According to SevenNet-0 (machine-learned potential), neutral antisite Tl on the Cs sublattice (Tl<sub>Cs</sub>) in tetragonal TlMgCsF<sub>4</sub> (space group #107) (35-atom cell, from the pure elements) has a ΔE<sub>f</sub> of 1.91 eV.
At the DFT-PBEsol level, a thin film exposing the (110) face of AuPtCaSr (about 8 Å thick, with Cu for the outermost Au) shows an average nearest-neighbour interatomic distance of 2.999 Å, a thickness d from the bottommost to the topmost atom of 5.452 Å and a nearest-neighbour distance from a substitution site to the rest of the slab of 2.922 Å.
At the HSE06+D3 level, a sheet of GeRhTe3 (space group R-3) (3 layers) shows a calculated smallest direct gap of 1.316 eV.
At the HSE12 level, tetragonal PtCs<sub>2</sub>F<sub>4</sub>Cl<sub>2</sub>(100) surface (space group #139) (10.4 Å film) shows a calculated E<sub>gap</sub> of 4.16 eV.
At the DFT-HSE06 level, the (110) surface of InGa2Sb3 (space group Cmc21) (13.0 Å film) shows an E<sub>vac</sub> − E<sub>VBM</sub> of 4.89 eV.
At the r2SCAN+SOC level, a neutral missing Mo atom (v<sub>Mo</sub>) (site 4 of 5) in tetragonal Mo<sub>5</sub>WTa (space group #107) (35-atom cell, from the pure elements) (remark: doubtful: it includes the strain energy of another functional's geometry) shows a ΔE<sub>f</sub> of 3.94 eV.
At the DFT-PBEsol level, SrAlO3 (space group Pm-3m) shows a density of states within about 0.4 eV of the Fermi energy of 0.723 states/eV per atom, a shear modulus (VRH average) of 76.64 GPa, an E<sub>VRH</sub> of 198.7 GPa, an elastic modulus C<sub>11</sub> of 282.9 GPa, an elastic modulus C<sub>12</sub> of 102.0 GPa and an elastic modulus C<sub>44</sub> of 68.57 GPa.
According to DFT-PBEsol, rhombohedral SnPd<sub>4</sub>Sc<sub>2</sub>Mg(11-20) surface (space group #166) (4.6 Å film) has a surface energy of 1.28 J m⁻².
At the DFT-r2SCAN level, the (110) surface of Ba2Ta2O7 (space group C2/m) (12.4 Å film) shows a surface energy of 0.49 J m⁻².
According to DFT-PBEsol, the (100) surface of TiW2Mn (space group P4/nmm) (4.3 Å film) has a net magnetization of 0.21 μB per atom.
At the DFT-HSE06 level, the (100) surface of Zr6MoRh (space group I4/mmm) (11.6 Å film) (remark: doubtful: it includes the strain energy of another functional's geometry) shows a surface energy of 1.66 J m⁻².
At the HISS level, a 2D sheet of orthorhombic PdPS (space group #60) (2 layers) shows an E<sub>vac</sub> − E<sub>VBM</sub> of 6.73 eV.